First-principles data

HISS gives the (11-20) surface of Nb2CN in P3m1 (4.6 Å film) an average DOS within approximately ±0.2 eV of the Fermi level of 0.355 states/eV per atom. HISS gives a (0001)-oriented surface of Mg3YCu3 in P63/m, No. 176 (8.7 Å film) an average DOS within approximately ±0.2 eV of the Fermi level of 0.488 states/eV per atom. SOGGA gives a (100)-oriented surface of LaFe2PN in Cmcm, No. 63 (5.6 Å film) an average DOS within approximately ±0.2 eV of the Fermi level of 1.063 states/eV per atom. TM gives Zr4Al in I4/m an average DOS within approximately ±0.2 eV of the Fermi level of 1.260 states/eV per atom. MS-PBEl gives a (10-11)-oriented surface of TaNb6Co6 in R-3m, No. 166 (4.2 Å film) an average DOS within approximately ±0.2 eV of the Fermi level of 1.014 states/eV per atom, a spin polarization P close to the Fermi level of -6.12 % and a max. atomic spin moment m_s of 1.028 Bohr magnetons. EV93 predicts that a (10-10)-oriented surface of Sc2CoAl3 in P63/mmc, No. 194 (13.6 Å film) has an average DOS within approximately ±0.2 eV of the Fermi level of 0.686 states/eV per atom. PBEsol gives the (100) surface of Ir8Rh in I4/mmm (4.1 Å film) an average DOS within approximately ±0.2 eV of the Fermi level of 1.874 states/eV per atom. HSE12s predicts that a (111)-oriented surface of IrRh3 in Pm-3m, No. 221 (6.6 Å film) has an average DOS within approximately ±0.2 eV of the Fermi level of 0.934 states/eV per atom. PBEsol gives a (100)-oriented surface of SmMnSi in P4/nmm, No. 129 (3.9 Å film) an average DOS within approximately ±0.2 eV of the Fermi level of 3.795 states/eV per atom, a spin polarization P close to the Fermi level of 74.70 % and a max. atomic spin moment m_s of 5.689 Bohr magnetons. vdW-DF-C09 gives a nanosheet of CdSnSeTe in R3m, No. 160 (4 layers) an average DOS within approximately ±0.2 eV of the Fermi level of 0.120 states/eV per atom. PBEsol gives a (11-20)-oriented surface of SrYZn2Ga2 in P-3m1, No. 164 (6.7 Å film) an average DOS within approximately ±0.2 eV of the Fermi level of 0.853 states/eV per atom. HSE06 predicts that a (110)-oriented surface of La5PtZn4 in P4/mmm, No. 123 (7.8 Å film) has an average DOS within approximately ±0.2 eV of the Fermi level of 0.650 states/eV per atom. r2SCAN+SOC predicts that a (110)-oriented surface of MgScRhPt in F-43m, No. 216 (6.7 Å film) has an average DOS within approximately ±0.2 eV of the Fermi level of 0.445 states/eV per atom. r2SCAN predicts that a (110)-oriented surface of Mg3Pd3Ga2 in Cmcm, No. 63 (7.7 Å film) has an average DOS within approximately ±0.2 eV of the Fermi level of 0.393 states/eV per atom. rVV10 predicts that ZrMoS2Te2 in Cm, No. 8 has an average DOS within approximately ±0.2 eV of the Fermi level of 0.757 states/eV per atom, a Hill shear modulus of 17.79 GPa, a Hill Young's modulus E_H of 46.59 GPa and a VRH Poisson's ratio of 0.310. HSE06 predicts that the (001) surface of Ta2Mn in I4/mmm (14.5 Å film) has an average DOS within approximately ±0.2 eV of the Fermi level of 0.498 states/eV per atom.